Calculations on wurtzite GaN with B on 4.17% of the cation sites ((0001) film at +3% biaxial strain, one quasi-random Ga46B2N48 cell) with PBEsol (remark: not checked against measurements) yield a lattice constant a of 3.251 Å and a cell parameter c of 5.071 Å. Calculations on hexagonal wurtzite AlN containing boron on 25% of cation sites, arranged as whole columns along [0001] (supercell of Al36B12N48, σij = 0 for all components) with r2SCAN+rVV10 (remark: not checked against measurements) yield a lattice constant a of 2.979 Å and a cell parameter c of 4.758 Å. With PBEsol, we obtain for breithauptite (NiSb) (space group P63/mmc) an a of 3.917 Å and a cell parameter along the c axis of 5.068 Å. In the lab, it shows a = 3.948, c = 5.15 Å (NiAs type). Calculations on wurtzite Al0.67Sc0.33N doped with 16.7% La on the cation sites ((0001) growth plane, +3% biaxial strain, disorder represented by a single quasi-random Al24Sc16La8N48 supercell) with PBEsol (remark: not checked against measurements) yield a lattice constant a of 3.522 Å and a cell parameter c of 4.928 Å.